compound	space group	method	principal component of the electric field gradient at the barium site [×10²¹ V/m²]	electric field gradient asymmetry η at the barium nucleus	absolute value of eQV_zz/h at the barium nucleus [MHz]	Ba NQR frequency ν_NQR (highest line) [MHz]	principal component of the electric field gradient at the zirconium site [×10²¹ V/m²]	electric field gradient asymmetry η at the zirconium nucleus
Ba₄NpZr₃O₁₂	Im3̄m, no. 229	r²SCAN+U	3.66	0.00	20.9	10.4	-5.45	0.00